Computed values

CrLaO6RuSr (P21, monoclinic) by r2SCAN → largest atomic moment 2.22 μB
O7Os2Sr (Cmcm, orthorhombic) by r2SCAN → largest atomic moment 0.31 μB, magnetisation 0.00 T, size of the spin polarisation at Fermi level 0.0 %, lead of parallel spins over the best other order -38 meV per magnetic atom
Cl3K2Mn (C2/m, monoclinic) by r2SCAN+U+rVV10 → largest atomic moment 4.41 μB, magnetisation 0.00 T, lead of parallel spins over the best other order -68 meV per magnetic atom
B4CoFe2Mn (Imm2, orthorhombic) by r2SCAN → largest atomic moment 2.41 μB, magnetisation 0.00 T, size of the spin polarisation at Fermi level 0.0 %, lead of parallel spins over the best other order -6.5 meV per magnetic atom
AsFe2Mn (Cmcm, orthorhombic) by r2SCAN → largest atomic moment 3.85 μB, magnetisation 0.00 T, size of the spin polarisation at Fermi level 0.0 %, lead of parallel spins over the best other order -52.6 meV per magnetic atom
CsO3Ru (P63/mmc, hexagonal) by r2SCAN → largest atomic moment 1.21 μB, magnetisation 0.00 T, lead of parallel spins over the best other order -253 meV per magnetic atom
Co3F4O2 (C2/m, monoclinic) by r2SCAN → largest atomic moment 2.74 μB, magnetisation 0.37 T, lead of parallel spins over the best other order -144 meV per magnetic atom
As7Co3Na2Ni9 (P-6, hexagonal) by r2SCAN → largest atomic moment 1.68 μB, size of the spin polarisation at Fermi level 19 %
CrK3S4 (P-421c, tetragonal) by r2SCAN → largest atomic moment 1.08 μB, magnetisation 0.05 T, size of the spin polarisation at Fermi level 100 %, lead of parallel spins over the best other order 0.0 meV per magnetic atom
Be3CoIr3 (R-3, rhombohedral) by r2SCAN → largest atomic moment 2.29 μB, magnetisation 0.36 T, size of the spin polarisation at Fermi level 20 %, lead of parallel spins over the best other order 4 meV per magnetic atom
Br6LiMnRu (C2, monoclinic) by r2SCAN+U+rVV10 → largest atomic moment 4.53 μB, magnetisation 0.00 T, lead of parallel spins over the best other order -45 meV per magnetic atom
B4CeCo4 (P42/nmc, tetragonal) by r2SCAN → largest atomic moment 0.81 μB, magnetisation 0.00 T, size of the spin polarisation at Fermi level 0.0 %, lead of parallel spins over the best other order -12 meV per magnetic atom
B4TiY (Cmmm, orthorhombic) by r2SCAN → largest atomic moment 0.26 μB, magnetisation 0.09 T, size of the spin polarisation at Fermi level 31 %, lead of parallel spins over the best other order 9 meV per magnetic atom
Ba2MnNbO6 (I4/mmm, tetragonal) by r2SCAN+U → largest atomic moment 3.33 μB, magnetisation 0.00 T, lead of parallel spins over the best other order -9 meV per magnetic atom
AlFe3Ti2 (P63/mmc, hexagonal) by r2SCAN → largest atomic moment 2.18 μB, magnetisation 0.51 T, size of the spin polarisation at Fermi level 24 %
Lu3Ru11B4 (P6/mmm) by r2SCAN → largest atomic moment 1.00 μB, magnetisation 0.00 T, size of the spin polarisation at Fermi level 0.0 %, lead of parallel spins over the best other order -9 meV per magnetic atom